First-principles data

When solid Cr(C7H5F3)(CO)3 (C7H5F3 has SMILES FC(F)(F)c1ccccc1) (molecular crystal, space group P21/c, 4 formula units per primitive cell) is calculated with r2SCAN-D4//rev-vdW-DF2 (remark: the same calculation in rev-vdW-DF2 missed its lab check on differences between like compounds; a free molecule wasn't fully relaxed), the ΔE_sub (static, no vibrations) is 100.9 kJ mol⁻¹, the ΔH_subl at T = 298 K is 94.8 kJ mol⁻¹ and the ΔE_disp (D4 part of the static sublimation energy) is 50.9 kJ mol⁻¹.
We ran rev-vdW-DF2 on solid Pd(C8H12NO4)2 (C8H12NO4 has SMILES CCC(=N)C(C(=O)OC)=C([O-])OC) (molecular crystal, space group P21/c, 4 formula units per primitive cell) (remark: this method missed its lab check on differences between like compounds; this functional's sublimation energies depend on the pseudopotentials) and found that its ΔE_sub (static, no vibrations) is 201.2 kJ mol⁻¹, its molar enthalpy of sublimation at T = 298 K, taken as the electronic sublimation energy minus 2RT is 196.2 kJ mol⁻¹, its cohesive energy of the crystal relative to unrelaxed molecules is 217.1 kJ mol⁻¹ and its single-molecule energy change on optimisation in vacuo from the solid-state geometry is -15.9 kJ mol⁻¹.
We ran r2SCAN+rVV10//rev-vdW-DF2 on solid Mg(C14H29N2Si)2 (C14H29N2Si has SMILES C[Si](C)(CN1CCCCC1)[N-]C1CCCCC1) (molecular crystal, space group P2/c, 4 formula units per primitive cell) (remark: the same calculation in rev-vdW-DF2 missed its lab check on differences between like compounds) and found that its ΔE_sub (static, no vibrations) is 178.5 kJ mol⁻¹ and its molar enthalpy of sublimation at T = 298 K, taken as the electronic sublimation energy minus 2RT is 173.6 kJ mol⁻¹.
When the sublimation 1/4 Tl4(OtBu)4(s) → TlC4H9O(g) (molecular crystal, space group P-43n, 8 formula units per primitive cell) is calculated with PBE0-D4//rev-vdW-DF2 (remark: the same calculation in rev-vdW-DF2 missed its lab check on differences between like compounds), the ΔE_sub (static, no vibrations) is 141.2 kJ mol⁻¹ and the molar enthalpy of sublimation at T = 298 K, taken as the electronic sublimation energy minus 2RT is 136.2 kJ mol⁻¹.
We ran r2SCAN-D4//rev-vdW-DF2 on solid C8H18S2Te (SMILES CC(C)(C)S[Te]SC(C)(C)C) (molecular crystal, space group C2/c, 2 formula units per primitive cell) (remark: the same calculation in rev-vdW-DF2 missed its lab check on differences between like compounds) and found that its ΔE_sub (static, no vibrations) is 90.7 kJ mol⁻¹, its ΔH_subl at T = 298 K is 86.2 kJ mol⁻¹ and its ΔE_disp (D4 part of the static sublimation energy) is 59.1 kJ mol⁻¹.
When solid Pd(C7H5O2)2 (C7H5O2 has SMILES O=c1cccccc1[O-]) (molecular crystal, space group P21/c, 4 formula units per primitive cell) is calculated with r2SCAN+rVV10//rev-vdW-DF2 (remark: the same calculation in rev-vdW-DF2 missed its lab check on differences between like compounds), the ΔE_sub (static, no vibrations) is 166.7 kJ mol⁻¹ and the ΔH_subl at T = 298 K is 161.9 kJ mol⁻¹.
When solid Fe2(acac)3(hfac)2 (molecular crystal, space group P-1, 2 formula units per primitive cell, an ordered model of a disordered crystal) is calculated with rev-vdW-DF2 (remark: this method missed its lab check on differences between like compounds; this functional's sublimation energies depend on the pseudopotentials), the ΔE_sub (static, no vibrations) is 163.1 kJ mol⁻¹, the molar enthalpy of sublimation at T = 298 K, taken as the electronic sublimation energy minus 2RT is 158.1 kJ mol⁻¹, the cohesive energy of the crystal relative to unrelaxed molecules is 176.6 kJ mol⁻¹ and the single-molecule energy change on optimisation in vacuo from the solid-state geometry is -13.5 kJ mol⁻¹.
When Os₃(CO)₉Se₂ as a crystalline solid (molecular crystal, space group P-1, 2 formula units per primitive cell) is calculated with rev-vdW-DF2 (remark: this method missed its lab check on differences between like compounds; this functional's sublimation energies depend on the pseudopotentials), the ΔE_sub (static, no vibrations) is 118.7 kJ mol⁻¹, the ΔH_subl at T = 298 K is 114.3 kJ mol⁻¹, the cohesive energy of the crystal relative to unrelaxed molecules is 123.0 kJ mol⁻¹ and the single-molecule energy change on optimisation in vacuo from the solid-state geometry is -4.3 kJ mol⁻¹.
When solid Nb(C5H15N2Si)(NtBu)(NMe2)2 (C5H15N2Si has SMILES CN(C)[N-][Si](C)(C)C) (molecular crystal, space group P21/c, 8 formula units per primitive cell, hypothetical packing copied from the Ta analogue) is calculated with r2SCAN-D4//rev-vdW-DF2 (remark: the same calculation in rev-vdW-DF2 missed its lab check on differences between like compounds), the ΔE_sub (static, no vibrations) is 100.7 kJ mol⁻¹, the molar enthalpy of sublimation at T = 298 K, taken as the electronic sublimation energy minus 2RT is 95.8 kJ mol⁻¹ and the ΔE_disp (D4 part of the static sublimation energy) is 71.1 kJ mol⁻¹.
We ran r2SCAN-D4//rev-vdW-DF2 on solid In(C13H25N2)(C4H9)2 (C13H25N2 has SMILES CC(=CC(C)=NC(C)(C)C)[N-]C(C)(C)C, C4H9 has SMILES [CH2-]C(C)C) (molecular crystal, space group P21/c, 4 formula units per primitive cell, hypothetical packing copied from the Al analogue) (remark: the same calculation in rev-vdW-DF2 missed its lab check on differences between like compounds) and found that its ΔE_sub (static, no vibrations) is 118.9 kJ mol⁻¹, its molar enthalpy of sublimation at T = 298 K, taken as the electronic sublimation energy minus 2RT is 113.9 kJ mol⁻¹ and its ΔE_disp (D4 part of the static sublimation energy) is 85.3 kJ mol⁻¹.
When solid Sc(C13H28N3)(C5H5)2 (C13H28N3 has SMILES CC(C)N=C([N-]C(C)C)N(C(C)C)C(C)C) (molecular crystal, space group P21/c, 4 formula units per primitive cell, hypothetical packing copied from the Y analogue) is calculated with r2SCAN-D4//rev-vdW-DF2 (remark: the same calculation in rev-vdW-DF2 missed its lab check on differences between like compounds), the ΔE_sub (static, no vibrations) is 123.7 kJ mol⁻¹, the molar enthalpy of sublimation at T = 298 K, taken as the electronic sublimation energy minus 2RT is 118.8 kJ mol⁻¹ and the ΔE_disp (D4 part of the static sublimation energy) is 86.1 kJ mol⁻¹.
When solid Ti(C11H21Si2)2(NH2) (C11H21Si2 has SMILES C[Si](C)(C)c1cc[c-]([Si](C)(C)C)c1) (molecular crystal, space group P21/c, 4 formula units per primitive cell) is calculated with r2SCAN-D4//rev-vdW-DF2 (remark: the same calculation in rev-vdW-DF2 missed its lab check on differences between like compounds), the ΔE_sub (static, no vibrations) is 131.2 kJ mol⁻¹, the molar enthalpy of sublimation at T = 298 K, taken as the electronic sublimation energy minus 2RT is 126.3 kJ mol⁻¹ and the ΔE_disp (D4 part of the static sublimation energy) is 98.4 kJ mol⁻¹.
We ran rev-vdW-DF2 on solid C9H20BN (SMILES [BH3-][N+]12CCCCC1CCCC2) (molecular crystal, space group Pnma, 4 formula units per primitive cell) (remark: this method missed its lab check on differences between like compounds; this functional's sublimation energies depend on the pseudopotentials) and found that its ΔE_sub (static, no vibrations) is 98.8 kJ mol⁻¹, its ΔH_subl at T = 298 K is 93.7 kJ mol⁻¹, its cohesive energy of the crystal relative to unrelaxed molecules is 100.1 kJ mol⁻¹ and its single-molecule energy change on optimisation in vacuo from the solid-state geometry is -1.3 kJ mol⁻¹.
When the sublimation 1/2 Ti2(dmap)2(OiPr)6(s) → TiC14H33NO4(g) (molecular crystal, space group P-1, 2 formula units per primitive cell, hypothetical packing copied from the Zr analogue, an ordered model of a disordered crystal) is calculated with rev-vdW-DF2 (remark: this method missed its lab check on differences between like compounds; the molecule's bonding changes as it leaves the crystal; this functional's sublimation energies depend on the pseudopotentials), the ΔE_sub (static, no vibrations) is 94.5 kJ mol⁻¹ and the molar enthalpy of sublimation at T = 298 K, taken as the electronic sublimation energy minus 2RT is 89.5 kJ mol⁻¹.
We ran rev-vdW-DF2 on solid Fe(C6H12NS2)3 (C6H12NS2 has SMILES CCN(C(=S)[S-])C(C)C) (molecular crystal, space group P21/c, 4 formula units per primitive cell) (remark: this method missed its lab check on differences between like compounds; this functional's sublimation energies depend on the pseudopotentials) and found that its ΔE_sub (static, no vibrations) is 213.3 kJ mol⁻¹, its molar enthalpy of sublimation at T = 298 K, taken as the electronic sublimation energy minus 2RT is 208.4 kJ mol⁻¹, its cohesive energy of the crystal relative to unrelaxed molecules is 222.5 kJ mol⁻¹ and its single-molecule energy change on optimisation in vacuo from the solid-state geometry is -9.2 kJ mol⁻¹.
When the V(acac)3 crystal (molecular crystal, space group P21/c) is calculated with PBE0-D4//rev-vdW-DF2 (remark: the same calculation in rev-vdW-DF2 missed its lab check on differences between like compounds), the ΔE_sub (static, no vibrations) is 127.3 kJ mol⁻¹, the ΔH_subl at T = 298 K is 122.1 kJ mol⁻¹ and the ΔE_disp (D4 part of the static sublimation energy) is 133.2 kJ mol⁻¹.
We ran rev-vdW-DF2 on solid Mn(tmeda)(C4H14NSi2)2 (C4H14NSi2 has SMILES C[SiH](C)[N-][SiH](C)C) (molecular crystal, space group P21/c, 4 formula units per primitive cell) (remark: this method missed its lab check on differences between like compounds; this functional's sublimation energies depend on the pseudopotentials) and found that its ΔE_sub (static, no vibrations) is 146.9 kJ mol⁻¹, its molar enthalpy of sublimation at T = 298 K, taken as the electronic sublimation energy minus 2RT is 142.0 kJ mol⁻¹, its cohesive energy of the crystal relative to unrelaxed molecules is 151.0 kJ mol⁻¹ and its single-molecule energy change on optimisation in vacuo from the solid-state geometry is -4.1 kJ mol⁻¹.
When solid Fe(C9H14P)(C5H5) (C9H14P has SMILES CC(C)(C)[PH+]=C1C=CC=C1) (molecular crystal, space group P212121, 4 formula units per primitive cell) is calculated with PBE0-D4//rev-vdW-DF2 (remark: the same calculation in rev-vdW-DF2 missed its lab check on differences between like compounds), the ΔE_sub (static, no vibrations) is 95.5 kJ mol⁻¹, the ΔH_subl at T = 298 K is 90.5 kJ mol⁻¹ and the ΔE_disp (D4 part of the static sublimation energy) is 104.2 kJ mol⁻¹.
When solid C12H28GeN2S2Te (SMILES CN(C)CC(C)(C)[S][Ge]1([Te-])[S]C(C)(C)C[N+]1(C)C) (molecular crystal, space group P21/c, 4 formula units per primitive cell) is calculated with r2SCAN-D4//rev-vdW-DF2 (remark: the same calculation in rev-vdW-DF2 missed its lab check on differences between like compounds), the ΔE_sub (static, no vibrations) is 126.7 kJ mol⁻¹, the molar enthalpy of sublimation at T = 298 K, taken as the electronic sublimation energy minus 2RT is 121.7 kJ mol⁻¹ and the ΔE_disp (D4 part of the static sublimation energy) is 76.1 kJ mol⁻¹.
We ran r2SCAN+rVV10//rev-vdW-DF2 on CdI₂ sublimation (layered structure, space group P3m1, 13 formula units per primitive cell) (remark: the same calculation in rev-vdW-DF2 missed its lab check on differences between like compounds) and found that its ΔE_sub (static, no vibrations) is 154.2 kJ mol⁻¹ and its molar enthalpy of sublimation at T = 298 K, taken as the electronic sublimation energy minus 2RT is 149.3 kJ mol⁻¹.
We ran r2SCAN-D4//rev-vdW-DF2 on the sublimation 1/2 Co2(C8H17N2)4(s) → CoC16H34N4(g) (C8H17N2 has SMILES CC[N-]C(C)=NC(C)(C)C) (molecular crystal, space group P21/c, 4 formula units per primitive cell) (remark: the same calculation in rev-vdW-DF2 missed its lab check on differences between like compounds) and found that its ΔE_sub (static, no vibrations) is 120.1 kJ mol⁻¹ and its molar enthalpy of sublimation at T = 298 K, taken as the electronic sublimation energy minus 2RT is 115.1 kJ mol⁻¹.
We ran r2SCAN+rVV10//rev-vdW-DF2 on the sublimation 1/2 Ti2(C7H12N3)4(NtBu)2(s) → TiC18H33N7(g) (C7H12N3 has SMILES C1CN=C2[N-]CCCN2C1) (molecular crystal, space group Pbca, 4 formula units per primitive cell) (remark: the same calculation in rev-vdW-DF2 missed its lab check on differences between like compounds) and found that its ΔE_sub (static, no vibrations) is 213.4 kJ mol⁻¹ and its molar enthalpy of sublimation at T = 298 K, taken as the electronic sublimation energy minus 2RT is 208.4 kJ mol⁻¹.
When the sublimation Zn2(C17H32N3)2(Et)2(s) → Zn2(C17H32N3)2(Et)2(g) (C17H32N3 has SMILES CCN(CC)C(=NC1CCCCC1)[N-]C1CCCCC1) (molecular crystal, space group P-1) is calculated with rev-vdW-DF2 (remark: this method missed its lab check on differences between like compounds; this functional's sublimation energies depend on the pseudopotentials), the ΔE_sub (static, no vibrations) is 200.8 kJ mol⁻¹, the ΔH_subl at T = 298 K is 198.3 kJ mol⁻¹, the cohesive energy of the crystal relative to unrelaxed molecules is 213.6 kJ mol⁻¹ and the single-molecule energy change on optimisation in vacuo from the solid-state geometry is -12.8 kJ mol⁻¹.
When solid Er(bipy)(C6H9O2)3 (C6H9O2 has SMILES CCC(=O)C=C(C)[O-]) (molecular crystal, space group P21/c, 4 formula units per primitive cell) is calculated with r2SCAN+rVV10//rev-vdW-DF2 (remark: the same calculation in rev-vdW-DF2 missed its lab check on differences between like compounds), the ΔE_sub (static, no vibrations) is 224.3 kJ mol⁻¹ and the molar enthalpy of sublimation at T = 298 K, taken as the electronic sublimation energy minus 2RT is 219.3 kJ mol⁻¹.